Simulation summary

PtFeCoNi5 intermetallic in Immm, no. 71 by revPBE (remark: doubtful: it includes the strain energy of another functional's geometry) => energy relative to the composition-weighted average of PtFeNi6 and PtFeCo6 in their Fm-3m forms 2.808 meV per atom